Calculated properties

HSE06 run on CsBeBrCl2 in Cc, +2.4% uniaxial strain along [100], other dimensions held finished: calculated smallest direct gap = 6.395 eV